Calculated properties

| Crystal | Symmetry | Case | Functional | Remark | b(⁹¹Zr) (axial hf coupling, A∥ = a + 2b) [MHz] |
|---|---|---|---|---|---|
| monoclinic zirconia | #14 | C substituting for O adjacent to H in an interstitial position, charge 0, spin 1/2, on the O site with 3 Zr at a mean 2.09 Å, about C1 symmetry, nucleus: Zr with 6 O at 2.04 to 2.29 Å and 1 C at 2.33 Å, 2.33 Å from the atom with the most spin | r²SCAN on HSE06 geometries | this charge is never the stable one; the isotropic part lacks core polarization; in a test radical the isotropic part was over 25% off the all-electron value | -6.36 |
| monoclinic HfZrO₄ (HZO) | #7 | F substituting for O adjacent to H in an interstitial position, polar orthorhombic phase, Hf and Zr in alternate (001) planes, charge +1, spin 1/2, on the O site with 1 Hf and 2 Zr at a mean 2.11 Å, about C1 symmetry, nucleus: Zr with 7 O at 2.07 to 2.21 Å, 3.34 Å from the atom with the most spin | PBEsol on HSE06 geometries | hardly checked against measurements for such a metal; this charge is never the stable one; the orbital term is left out, and may be large; the isotropic part lacks core polarization | -3.91 |
| zircon-type ZrSiO₄ | - | vacancy on the Zr sublattice, charge -3, spin 1/2, about Cs symmetry, nucleus: Zr with 8 O at 1.97 to 2.38 Å, 2.37 Å from the atom with the most spin | DD-PBE0 on HSE06 geometries | this charge is never the stable one; the state is in doubt; the isotropic part lacks core polarization | 0.35 |